PBEsol gives an anatase TiO2 supercell of 16 formula units with 3 V and 1 Li substituting for Ti (relaxed to zero stress, lowest-energy configuration sampled, SG P1, axes as in ideal anatase, a ≤ b) (remark: not checked against measurements; includes local shifts around the defects) an average polar displacement of Ti along a of 0.006 Å, an avg. Ti polar shift ∥ b of 0.010 Å and a mean polar off-centring of titanium along the c axis of 0.010 Å.
PW6B95-D3(BJ)//ωB97X-D3(BJ) gives the reactant complex of the gas-phase abstraction Ir(Me-amd)(CO)2 + OH → Ir(CH3NC(CH2)NCH3)(CO)2 + H2O (doublet; Me-amd: N,N'-dimethylacetamidinate) (remark: not checked against measurements) a relative enthalpy at 298 K (vs. separated reactants) of -114.6 kJ/mol.
LC-ωPBE-D3(BJ)/SMD//B3LYP-D4 gives the aqueous oxidation of the Si-H bond of SiF3-H by peracetic acid with HF (+3 explicit H2O, [preassociated etchant] = 1 M, stepwise oxidation) (remark: this method missed its lab check) an overall free-energy barrier ΔG‡ (25 °C, largest climb from the reactants or any earlier minimum, even an off-pathway one) of 89.6 kJ/mol and a log10 of the reaction rate per bond in 1/s from the Eyring equation at 25 °C with the preassociated etchant complex at 1 M of -2.9.
rev-vdW-DF2 predicts that the surface reaction cyclo[C(CO)CHCHCHCH](ads) → cyclo[CCHCHCHCH](ads) + CO(ads) on Rh(100) (remark: this method missed its lab check) has an activation energy from the adsorbed reactant of 0.80 eV and a transition-state energy referenced to the vapour-phase reactant of -3.12 eV.